DFT results

Within r²SCAN, a (10-11)-oriented film of Co2PtNi2 (approximately 9 Å thick, indexed in the unit cell of the ordered structure) is found to have an average DOS within approximately ±0.2 eV of the Fermi level of 0.930 states/eV per atom, a degree of spin polarisation around E_F of -65.91 % and a maximum spin magnetic moment on a single atom of 2.113 μ_B. The (10-10) surface of ZrRuAl in P-62m (21.0 Å film) was studied in r²SCAN+SOC, where its average DOS within approximately ±0.2 eV of the Fermi level equals 0.645 states/eV per atom. Within HISS+SOC, tetragonal HfAuAg(1 0 0) surface in #129 (5.1 Å slab) is found to have an average DOS within approximately ±0.2 eV of the Fermi level of 0.436 states/eV per atom. Within r²SCAN+SOC, tetragonal Ti3W2Zn(1 1 0) surface in #123 (6.7 Å slab) is found to have an average DOS within approximately ±0.2 eV of the Fermi level of 1.252 states/eV per atom. Within HSE, tetragonal V3Cu2(0 0 1) surface in #139 (13.7 Å slab) is found to have an average DOS within approximately ±0.2 eV of the Fermi level of 0.625 states/eV per atom. trigonal Zn2InSb2(11-20) surface in #164 (6.5 Å slab) was studied in HSEsol+SOC, where its average DOS within approximately ±0.2 eV of the Fermi level equals 0.282 states/eV per atom. Within GGA-PBEsol, a (0001)-oriented film of Mg3La (≈8-Å-thick layer) (remark: doubtful) is found to have an average DOS within approximately ±0.2 eV of the Fermi level of 0.898 states/eV per atom. orthorhombic Sr2Ni3(1 0 0) surface in #71 (8.4 Å slab) was studied in HISS, where its average DOS within approximately ±0.2 eV of the Fermi level equals 0.495 states/eV per atom. Within r²SCAN, the (11-20) surface of PtCu2 in P-3m1 (6.7 Å film) is found to have an average DOS within approximately ±0.2 eV of the Fermi level of 0.490 states/eV per atom. The (010) surface of MoPtPd in Imm2 (9.8 Å film) was studied in GGA-PBEsol, where its average DOS within approximately ±0.2 eV of the Fermi level equals 0.970 states/eV per atom. The (10-10) surface of SrNiCu2Ga4 in R-3m (3.6 Å film) was studied in HSE, where its average DOS within approximately ±0.2 eV of the Fermi level equals 0.301 states/eV per atom. tetragonal NbMo2(0 0 1) surface in #139 (19.1 Å slab) was studied in GGA-PBEsol, where its average DOS within approximately ±0.2 eV of the Fermi level equals 1.026 states/eV per atom.